Calculated properties

With DFT-HSE06, we obtain for the chlorine interstitial in beta-gallium oxide (C2/m) (remark: a lower state may be missing; a further charge may be stable; the carriers may be the host's own; a charge may not be stable; this method missed its lab check) a most positive stable charge of 3 e.

Calculations on the removal of one surface atom as W(g) on N-adsorbed W(110) (θ = 3.5 N/nm², initially adsorbate-free surface) (cell area 0.85 nm²) with RPBE//r2SCAN+rVV10 (remark: not checked against measurements; an upper bound) yield a removal energy at the easiest site found, with any ligands taken from the surface of 8.58 eV.

Calculations on a Pca2_1 Hf₀.₅Zr₀.₅O₂ (100) slab in vacuum (4 cation layers) (in-plane cell relaxed, areas from the as-cut cell, no adsorbates, polar axis along [001], Hf and Zr on alternating planes, faces identified by the as-cut polarization) with r2SCAN+rVV10 (remark: not checked against measurements; the film left that phase as it relaxed, and what it became depends on the search) yield a larger in-plane principal strain ε_1 (ε_1 ≥ ε_2) with respect to the bulk lattice, tensile positive of 8.76 %.

Calculations on Mn substituted for Ti at the (101) twin boundary in TiSi₂ (C54 structure) (1.24 solute atoms per nm², with a the shortest axis and c the longest) with LDA + Landauer transport (remark: the same calculation in r2SCAN missed its lab check on pure metals' clean boundaries; what a magnetic solute adds depends strongly on the functional; the functionals differ on the solute's moment; may not be converged; its magnetic state is unsure) yield an increase in resistance-area product over the clean boundary of 0.523 fΩ m², an AR of 1.50 fΩ m², an average electron reflection coefficient of 49.1 % and an area-normalised Landauer conductance, G/A of 0.3270 ×10¹⁵ S/m².

Calculations on an O vacancy holding one H in amorphous Sn-Zn oxide (Sn:Zn = 1:2) with HISS (remark: a learned potential made the glass; not checked against measurements) yield a standard deviation over vacancy sites of the energy change per H on trapping H from H₂ gas, charge 0 for the empty and +1 for the filled vacancy, Fermi level at the conduction band minimum (CBM) of 0.33 eV and a standard deviation over vacancy sites of the energy change per H on trapping H from H₂ gas, charge +2 for the empty and +1 for the filled vacancy, Fermi level at the conduction band minimum (CBM) of 0.48 eV.

With r2SCAN on r2SCAN+rVV10 geometries, we obtain for an O atom (bonded to C and Si, and to 2 Hf of the surface) of intact adsorbed Si(OEt)4 on bare monoclinic HfO2(001) (coverage 0.95 per nm²) (remark: the surface is metastable, as it has a lower form; partly dissociated, with a bond stretched by over 18%; at best metastable, as a reacted form is lower) a Bader charge on O in the ground state of -1.31 e, a Bader atomic charge q(O) in the core-hole final state, hole charge counted of -0.79 e and a screening electrons gained by the adsorbate with the core hole (Bader count, which overstates charge transfer) of 0.20.

Calculations on Ru(CH3)Cp(CO)2 adsorbed on Ru(0001) precovered with 1.9 (Cp) per nm² (A = 1.59 nm²) with r2SCAN+rVV10//rev-vdW-DF2 (remark: the same calculation in rev-vdW-DF2 missed its lab check on clean surfaces) yield an adsorption energy ΔE_ads (exothermic negative) of -3.37 eV.

With binary-encounter-Bethe (BEB) theory on G0W0 levels//ωB97X-D3(BJ), we obtain for gaseous P(NCO)3 (name: tris(isocyanato)phosphine) (remark: this method missed its lab check) a maximum total electron ionization cross section σ_max of 16.3 Å².

With r2SCAN ΔSCF, we obtain for an O atom (neighbours Ga at 1.87 Å (which has 5 O), Zn at 2.02 Å (4 O), Ga at 2.10 Å (5 O), In at 2.25 Å (5 O)) in amorphous multicomponent oxide with In, Ga and Zn cations in a mole ratio of 1:1:4 (undefected host, quenched structure no. 6) (remark: not checked against measurements; a learned potential made the glass) an E_B(O 1s) − ⟨E_B(O 1s, defect-free film)⟩ of -0.14 eV.

With RPBE//r2SCAN+rVV10, we obtain for the reaction Zn-O-H* + InMe3 → Zn-O-InMe2* + CH4 (next cycle's ligand exchange; following O-H* + ZnMe2 → O-ZnMe* + CH4 and then O-ZnMe* + H2O → O-Zn(OH)* + CH4; the grafted Zn is bonded to one O and one OH of the surface) on SiO₂(101) (α-cristobalite, 4.9 single silanols/nm²) (simulation cell of area 1.63 nm²) (remark: not checked against measurements) a reactant E_ad (negative for exothermic adsorption) of -0.18 eV.

With ωB97M-V/SMD//B3LYP-D4, we obtain for the aqueous cleavage of the Al-N bond of AlCl2(H2O)-NHAl(OH)2(H2O) (a cluster model of AlN) by HF2⁻ (3 further explicit waters, etchant at 1 mol/L, a path on which the metal first binds the new group) (remark: this method missed its lab check; includes the metal's uptake of water; the metal may hold too few waters; forms with a further bridge, which can be much lower, were left out) an electronic complexation energy (reactant complex minus separated reactants) of -105.1 kJ/mol, an electronic energy of TS1 (Al–F bond formation) relative to the isolated reactants of -88.7 kJ/mol, an E_el(INT1, bond intact, new non-water group on the metal) − E_el(separated reactants) of -127.8 kJ/mol, an electronic energy of the second transition state relative to the separated reactants (Al-F forms and 2 H transfers) of -90.9 kJ/mol, an IM2 electronic energy vs. isolated reactants (non-water ligand added to metal, target bond unbroken) of -151.2 kJ/mol and a relative electronic energy of TS3 (Al-N scission, separated reactants set to zero) of -107.8 kJ/mol.

With LAK on r2SCAN geometries, we obtain for an O atom (bonded to 4 In; 3.12 Å from the defect) at interstitial H (charge +1; as a hydroxyl; nearest metals Ga at 2.5 Å, In at 2.5 Å, In at 2.6 Å, In at 2.6 Å and In at 3.1 Å) in amorphous In-Ga mixed oxide with a molar In-to-Ga ratio of 3:1 (remark: such values missed their lab check; a learned potential made the glass) an oxygen-17 quadrupolar coupling C_Q of -2.61 MHz.

With r2SCAN+rVV10, we obtain for a single Sn adatom on bare tetragonal W2N(001), of the β-Mo2N type (remark: this method missed its lab check on barriers; the slab's magnetism may be an artefact; the surface is metastable, as it has a lower form) a lowest hopping diffusion barrier of 1.314 eV.

Calculations on the metathesis reaction TiH₃Br + BH₃ → TiH₄ + BH₂Br in the gas phase with collision-limit rate theory on PBE0-D3(BJ)//ωB97X-D3(BJ) (remark: not checked against measurements; no saddle was found, and the real rate may be far lower; the pair may be trapped as a complex) yield a log10 of an upper bound on the high-pressure-limit rate coefficient in cm³ molecule⁻¹ s⁻¹ at 100 °C of -26.4, a log10 of an upper bound on the high-pressure-limit rate coefficient in cm³ molecule⁻¹ s⁻¹ at 200 °C of -22.8, a log10 of an upper bound on the high-pressure-limit rate coefficient in cm³ molecule⁻¹ s⁻¹ at 300 °C of -20.4 and a log10 of an upper bound on the high-pressure-limit rate coefficient in cm³ molecule⁻¹ s⁻¹ at 400 °C of -18.8.

With PBE0-D3(BJ)/SMD//B3LYP-D4 with no outer waters and a literature proton hydration energy, we obtain for the aqueous equilibrium [TiF(H2O)5]²⁺ ⇌ [TiF(OH)(H2O)4]⁺ + H⁺ (remark: the same calculation in ωB97M-V/SMD missed its lab check; the method's mean absolute error on like measurements is 4.1 log units) a −log K_a at 25 °C of 3.0.

Calculations on CH3C(CH2)NH2 adsorbed on Al/Cu-terminated θ-CuAl2(101) with optB88-vdW//rev-vdW-DF2 (remark: the same calculation in rev-vdW-DF2 missed its lab check) yield an adsorption energy ΔE_ads (exothermic negative) of -0.98 eV and a formation energy E_f with respect to gaseous CH₄, NH₃ and H₂ of 2.23 eV.

Calculations on the aqueous cleavage of the Si-Ge bond of Si(GeH3)3-GeH3 (a cluster model of SiGe) by F⁻ with NH4⁺ (3 further explicit waters, etchant at 1 mol/L, its parts already together, associative path) with ωB97M-V/SMD//B3LYP-D4 (remark: this method missed its lab check) yield a free energy of the product complex with respect to the isolated reactants at 25 °C of 9.1 kJ/mol.

With ωB97M-V/SMD//B3LYP-D4, we obtain for the aqueous cleavage of the Si-O bond of Si(OSiH3)2(O⁻)-OSiH3 (a cluster model of SiO2 in an alkali) by H3PO4 (extra explicit waters: 3, etchant: 1 M, mechanism: associative) (remark: this method missed its lab check) a complexation free energy at 25 °C (reactant complex minus separated reactants) of -45.4 kJ/mol, an activation free energy from the separated reactants to the first transition state (Si–O bond formation) at 25 °C of -10.3 kJ/mol, a relative Gibbs energy of the intermediate adduct (25 °C, separated reactants taken as zero) of -23.9 kJ/mol, a ΔG(TS2, Si–O cleavage + H transfer) vs. separated reactants at 25 °C of 8.1 kJ/mol and a free energy of the product complex with respect to the isolated reactants at 25 °C of -41.9 kJ/mol.

Calculations on the band of the rock of CH3 bonded to Si (the 3rd highest in wavenumber of 3 such; one mode per cell) at the reacting site after the step O-H* + SiMe3(NMe2) → O-SiMe3* + HNMe2 on TiN(111) with a full layer of O on the sites of the next N layer and H on one O in three (simulation cell of 0.9 nm²) with DFT-PBEsol (remark: not checked against measurements; an idealized termination; the product may have lower forms) yield a surface-normal component of the infrared intensity per cell of 0.0 km/mol.

Calculations on SiGe:Zn (F-43m, N_Zn = 7.3×10²⁰ cm⁻³, 3.12% of Ge sites) (ordered alloy supercell, periodic charge-neutral doping, pristine r2SCAN lattice constants, SOC not included) with LAK on r2SCAN geometries (remark: the same calculation in HSE06 missed its lab check) yield a calculated band gap change of the undoped host at the same hole concentration in a jellium background of 0.030 eV, a hole optical mass in the jellium-doped pure host at equal carrier density of 0.365 m0 and an unscreened plasma energy of the undoped host at the same hole concentration with a jellium background of 2.35 eV.

Calculations on the etch step (*Si)(*SiH)2SiF + F(g) → (*SiH)2SiF2 + *Si• (F• breaking the Si-Si back bond) on Si(110), with one H on each top Si atom (1.25 nm² cell) with rev-vdW-DF2//r2SCAN+rVV10 (remark: not checked against measurements) yield a product energy minus the sum of the isolated reactant energies of -3.80 eV.

Calculations on a C atom (in C2H6Al; bonded to 3 H and Al; one of 2 alike) of the adsorbed product of the step O-H* + AlMe3 → O-AlMe2* + CH4 on GaAs(110), with one OH on each top Ga and one H on each top As (coverage 0.74 per nm²) with PBEsol ΔSCF on r2SCAN+rVV10 geometries (remark: its lab check passed, but had no case like this; the surface is metastable, as it has a lower form; the product may have lower forms) yield a C 1s binding energy (referenced to the vacuum level of the adsorbate-free surface, calibrated to one measured line) of 287.59 eV.

Calculations on an isolated [0001] wire in vacuum, 0.65 nm in diameter, of Re (rhenium) (P6₃/mmc) (10 atoms per unit cell) with DFT-r2SCAN yield a fraction of bulk bonds broken in the ideal cut (bond cutoff 3.29 Å) of 40 % and a fraction of atoms with CN < CN_bulk in the ideal bulk-truncated structure of 100 %.

With TASK, we obtain for an O vacancy near the interface of amorphous ZrO2 on amorphous SiO2 (4.0 Å into the amorphous ZrO2 from interface 2, at a site bonded to 3 Zr) (remark: one site in one model; a nearby site is lower; a lower state of another sort isn't counted; a lower structure may be missing; the same calculation in HSE06 missed its lab check) a Fermi level above the amorphous ZrO₂ VBM at which charge states +2 and +1 have equal formation energy of 2.51 eV.